Calculated properties

According to r2SCAN-D4//ωB97X-D3(BJ), the gas-phase dissociation Mo(PMe3)2 → Mo(PMe3) + PMe3 (remark: not checked against measurements; a ground state's spin is unsure) has a bond dissociation energy at 0 K of 0.72 eV.